Computed values

[rev-vdW-DF2//r²SCAN+rVV10] 2×2-reconstructed InN(0001) surface with N adatoms and H coverage, reaction GeH4(g) + H* → GeH3* + H2(g) (exchange with a surface group; the molecule's H atom bonds to the surface group's H atom, and the rest of the molecule stays on the surface) at a surface N adatom, 1.30 nm² cell (remark: not checked against measurements): adsorption energy before reaction (negative if bound) = -0.24 eV, reaction energy (from the separated reactants to the separated products) = 0.00 eV, reaction energy (from the separated reactants to the adsorbed products, before desorption) = -0.06 eV, desorption energy of the gaseous product = 0.07 eV
[r²SCAN+rVV10] bare a-InGaZnO4, etch step NF3(g) → F (on 2 Zn) + NF2 (on 1 O) (NF3 breaking its N-F bond), 1.16 nm² cell (remark: not checked against measurements; one patch of a glass that a learned potential made): adsorption energy before reaction (negative if bound) = -0.50 eV, reaction energy (from the separated reactants to the product) = -1.99 eV
[r²SCAN+rVV10] hydroxylated (-111) surface of monoclinic HfO2, bearing 2.3 terminal and 2.3 bridging OH groups per square nanometre, reaction O-W(NtBu)2(NMe2)* + H2O → O-W(NtBu)2(OH)* + HNMe2 (co-reactant's ligand exchange; following O-H* + W(NtBu)2(NMe2)2 → O-W(NtBu)2(NMe2)* + HNMe2; the grafted W is bonded to two O of the surface), 1.31 nm² cell (remark: not checked against measurements): adsorption energy before reaction (negative if bound) = -1.32 eV, reaction energy (from the separated reactants to the separated products) = -0.35 eV, reaction energy (from the separated reactants to the separated products, at the best site found) = -0.53 eV, reaction energy (from the separated reactants to the adsorbed products, before desorption) = -1.05 eV, desorption energy of the gaseous product = 0.71 eV
[r²SCAN+rVV10] clean InAs (110), reaction Zn(CH3)2(g) → ZnCH3* + CH3* (dissociative adsorption; ZnCH3 goes to the As atom and CH3 to the In atom) at two bonded surface atoms (bare In and bare As), 1.57 nm² cell (remark: not checked against measurements): adsorption energy before reaction (negative if bound) = -0.84 eV, reaction energy (from the separated reactants to the product) = -1.10 eV
[rev-vdW-DF2//r²SCAN+rVV10] GaN(0001) with three Cl for every four top Ga atoms, ligand transfer Cl* + HCOOH → HCOO* + HCl, which hands HCOO to a top Ga atom (originally bonded to 3 N and 2 Cl), 1.05 nm² cell (remark: not checked against measurements; the polar slab has an unscreened field): adsorption energy before reaction (negative if bound) = -0.45 eV, reaction energy (from the separated reactants to the separated products, in the surface's lowest form found) = -0.44 eV
[RPBE//r²SCAN+rVV10] amorphous SiO2 with 4.1 F per nm², etch step (*O)2SiF2 + HCl(g) → (*O)SiClF2 + *OH (HCl breaking the Si-O back bond; once the site has reacted with 1 HF), at the Si that starts bonded to F at 1.56, F at 1.57, O at 1.60 and O at 1.60 Å, whose 1.60 Å bond breaks, 1.45 nm² cell (remark: not checked against measurements; one patch of a glass that a learned potential made; one site of one small amorphous model; the surface is metastable, as it has a lower form): adsorption energy before reaction (negative if bound) = 0.04 eV, reaction energy (from the separated reactants to the product) = 0.37 eV, reaction energy (from the separated reactants to the product, at the best site found) = 0.35 eV
[RPBE//r²SCAN+rVV10] amorphous Si2N2O with 1.7 × 10¹⁴ NH2/cm², 3.4 × 10¹⁴ OH/cm² and 3.4 × 10¹⁴ NH/cm², etch step (*N)(*O)2SiF + HCl(g) → (*N)(*O)SiClF + *OH (HCl breaking the Si-O back bond), at the Si that starts bonded to F at 1.59, O at 1.62, O at 1.62 and N at 1.70 Å, whose 1.62 Å bond breaks, 1.18 nm² cell (remark: not checked against measurements; a proton is already shared or passed in the adsorbed state; one patch of a glass that a learned potential made; one site of one small amorphous model; the surface is metastable, as it has a lower form): adsorption energy before reaction (negative if bound) = -0.32 eV
[rev-vdW-DF2//r²SCAN+rVV10] Si(111) with a single hydrogen atom chemisorbed on each first-layer silicon atom, etch step (*Si)2SiBr2 + HBr(g) → (*Si)SiBr3 + *SiH (HBr breaking the Si-Si back bond; once the site has reacted with 1 HBr), 1.15 nm² cell (remark: not checked against measurements): adsorption energy before reaction (negative if bound) = -0.25 eV, reaction energy (from the separated reactants to the product, at the best site found) = -0.35 eV
[RPBE//r²SCAN+rVV10] H-terminated 4H-SiC(000-1) (one H per surface C atom), etch step H(g) → H (on the site's own C), with the surface's Si-C (the named bond) parted, which frees CH4 (the first reaction of H• near the C-Si back bond of (*Si)CH3; once the site has reacted with 2 H2), 0.98 nm² cell (remark: not checked against measurements; on the hexagonally stacked one of this polytype's two terraces): adsorption energy before reaction (negative if bound) = 0.07 eV, reaction energy (from the separated reactants to the product) = -3.01 eV
[HSE06-D3(BJ)//r²SCAN+rVV10] dimerized Ge(100)-(2×1) with one terminal Ge-H bond per dimer atom, etch step Br2(g) → Br (on a further H) + Br (on the site's own Ge and its neighbour Ge), with the surface's Ge-Ge (the named bond) and Ge-H parted, which frees HBr (the first reaction of Br2 near the Ge-Ge dimer bond of (*Ge)2(*GeH)GeBr), 1.28 nm² cell (remark: not checked against measurements): adsorption energy before reaction (negative if bound) = -0.46 eV, reaction energy (from the separated reactants to the product) = -1.24 eV
[rev-vdW-DF2//r²SCAN+rVV10] (0001) surface of α-Al2O3, hydroxylated with 15.3 bridging OH per nm², reaction O-H* + Sn(tBu)(NMe2)3 → O-Sn(tBu)(NMe2)2* + HNMe2 (first ligand exchange), 1.37 nm² cell (remark: not checked against measurements): adsorption energy before reaction (negative if bound) = -1.03 eV, reaction energy (from the separated reactants to the separated products, at the best site found) = -1.25 eV, reaction energy (from the separated reactants to the adsorbed products, before desorption) = -0.21 eV
[r²SCAN+rVV10] otherwise H-covered Ge(001)-2×1, reaction B2H6(g) → BH3* + BH3(g) (dissociative adsorption; one BH3 stays on the Ge atom) at the two atoms of one dimer (bare Ge and bare Sn), 2.56 nm² cell (remark: not checked against measurements): adsorption energy before reaction (negative if bound) = -0.33 eV, reaction energy (from the separated reactants to the separated products) = 1.07 eV, reaction energy (from the separated reactants to the separated products, at the best site found) = 0.85 eV
[rev-vdW-DF2//r²SCAN+rVV10] clean (010)-oriented β-Ga2O3 slab, ligand transfer O* + COF2 → O-COF* + F*, which hands F to a top Ga atom (originally bonded to 3 O), 1.37 nm² cell (remark: not checked against measurements; the surface is metastable, as it has a lower form): adsorption energy before reaction (negative if bound) = -0.62 eV, reaction energy (from the separated reactants to the product) = -3.15 eV
[r²SCAN+rVV10] hydroxylated rutile SnO2(110) with terminal OH at 4.7 nm⁻² and bridging OH at 4.7 nm⁻², reaction O-In(NMe2)2* + H2O → O-In(NMe2)(OH)* + HNMe2 (co-reactant's ligand exchange; following O-H* + In(NMe2)3 → O-In(NMe2)2* + HNMe2; the grafted In is bonded to one O and one OH of the surface), 1.29 nm² cell (remark: not checked against measurements; sensitive to the slab's thickness; the starting fragment isn't quite the equation's): adsorption energy before reaction (negative if bound) = -1.01 eV, reaction energy (from the separated reactants to the separated products) = -0.24 eV, reaction energy (from the separated reactants to the separated products, at the best site found) = -0.49 eV, reaction energy (from the separated reactants to the adsorbed products, before desorption) = -1.14 eV, desorption energy of the gaseous product = 0.90 eV
[RPBE//r²SCAN+rVV10] ZnF2(110), ligand transfer F* + B(CH3)3 → CH3* + BF(CH3)2, which hands CH3 to a top Zn atom (originally bonded to 5 F), 1.65 nm² cell (remark: not checked against measurements): adsorption energy before reaction (negative if bound) = 0.44 eV, reaction energy (from the separated reactants to the separated products) = 0.60 eV, reaction energy (from the separated reactants to the adsorbed products, before desorption) = 0.68 eV, desorption energy of the gaseous product = -0.08 eV
[RPBE//r²SCAN+rVV10] monolayer MoS2 with top-side S vacancies at one per 16 top S sites, etch step CF3I(g) → I and CF3, at the surface (CF3I breaking its C-I bond), 1.40 nm² cell (remark: not checked against measurements): adsorption energy before reaction (negative if bound) = 0.20 eV, reaction energy (from the separated reactants to the product) = 1.10 eV
[ωB97M-V//r²SCAN+rVV10 with a CCSD(T) cluster correction] (110) surface of diamond covered with hydrogen except at the reaction site, reaction H(g) + SiH2Cl* → SiH2* + HCl(g) (abstraction by a radical) at a surface C atom, a neighbouring C bears H, 1.07 nm² cell (remark: not checked against measurements): adsorption energy before reaction (negative if bound) = 0.00 eV, reaction energy (from the separated reactants to the separated products) = 0.07 eV, reaction energy (from the separated reactants to the adsorbed products, before desorption) = -0.11 eV, desorption energy of the gaseous product = 0.18 eV
[HSE06-D3(BJ)//r²SCAN+rVV10] amorphous AlOF (a-AlOF), ligand transfer F* + B(CH3)3 → CH3* + BF(CH3)2, which hands CH3 to a top Al atom (originally bonded to 4 F and 2 O), 1.39 nm² cell (remark: not checked against measurements; one site of one small amorphous model; the starting site has a lower form): adsorption energy before reaction (negative if bound) = -0.45 eV, reaction energy (from the separated reactants to the separated products) = 0.58 eV, reaction energy (from the separated reactants to the adsorbed products, before desorption) = 0.94 eV
[r²SCAN+rVV10] β-Si3N4(0001) with 6.0 NH2 and 6.0 NH per nm², etch step (*N)2TiF2 + HF(g) → (*N)TiF3 + *NH (HF breaking the Ti-N back bond; once the site has reacted with 1 HF; Ti in place of the reacting Si atom; the site also has a dative bond to *NH2), 1.50 nm² cell (remark: not checked against measurements): adsorption energy before reaction (negative if bound) = -0.89 eV
[HSE06-D3(BJ)//r²SCAN+rVV10] dimerized Si0.5Ge0.5(100)-(2×1) with all dimer atoms singly capped by chlorine, etch step (*Si)SiCl3 + HCl(g) → *SiH + SiCl4(g) (HCl breaking the last Si-Si back bond; once the site has reacted with 2 HCl), at the Si that starts bonded to Cl at 2.04, Cl at 2.04, Cl at 2.04 and Si at 2.38 Å, whose 2.38 Å bond breaks, 1.22 nm² cell (remark: not checked against measurements; includes the strain of a crowded layer; one random arrangement of the alloy): adsorption energy before reaction (negative if bound) = -0.18 eV
[r²SCAN+rVV10] uncovered Co(0001) surface, reaction W(CO)6 → W(CO)5* + CO* (dissociative adsorption), 0.84 nm² cell (remark: not checked against measurements): adsorption energy before reaction (negative if bound) = -2.64 eV, reaction energy (from the separated reactants to the product) = -2.85 eV, reaction energy (from the separated reactants to the product, at the best site found) = -3.01 eV
[RPBE//r²SCAN+rVV10] hydroxylated wurtzite ZnO(0001), OH_br density = 5.6 nm⁻² (br = bridging), reaction O-H* + Ta(NMe2)5 → O-Ta(NMe2)4* + HNMe2 (first ligand exchange), 1.08 nm² cell (remark: not checked against measurements; the polar slab has an unscreened field): adsorption energy before reaction (negative if bound) = 1.13 eV, reaction energy (from the separated reactants to the separated products) = 0.62 eV, reaction energy (from the separated reactants to the separated products, at the best site found) = -0.62 eV, reaction energy (from the separated reactants to the adsorbed products, before desorption) = 1.17 eV, desorption energy of the gaseous product = -0.56 eV
[rev-vdW-DF2//r²SCAN+rVV10] fivefold-coordinated site on GaF3(01-12), ligand transfer F* + SiCl4 → Cl* + SiFCl3, which hands Cl to a top Ga atom (originally bonded to 5 F; already with 2 Cl in place of as many F), 2.01 nm² cell (remark: not checked against measurements): adsorption energy before reaction (negative if bound) = -0.55 eV